{"formula": "LaPa3As", "sg": "I4/mmm", "xc": "DFT-r2SCAN", "net moment [μB per atom]": 0.00}
{"formula": "(0001) facet of Os (50 °C, 1000 Pa)", "xc": "RPBE", "lowest exchange energy with the second layer [eV]": 0.00, "barrier of O + H [eV]": 1.67, "barrier of OH + H [eV]": 0.80}
{"formula": "tetragonal Ru2MgSc3", "sg": "P4/mmm", "xc": "DFT-r2SCAN", "calculated band gap [eV]": 0.00}
{"formula": "rhombohedral NaC6(0001) surface", "sg": "R-3m", "xc": "r²SCAN+rVV10", "surface energy [J/m²]": 0.26}
{"formula": "trigonal Th3CN2(01-11) surface", "sg": "P-3m1", "xc": "DFT-PBE", "surface energy [J/m²]": 1.22}
{"formula": "Mg3W4Mo4B8", "sg": "I-4m2", "xc": "r²SCAN+rVV10", "net moment [μB per atom]": 0.00}
{"formula": "pyrochlore Pb2Sb2O7", "xc": "DFT-r2SCAN", "net moment [μB per atom]": 0.02}
{"formula": "orthorhombic PdHfGe", "sg": "Pnma", "xc": "r²SCAN+rVV10", "volume [Å³ per atom]": 16.6}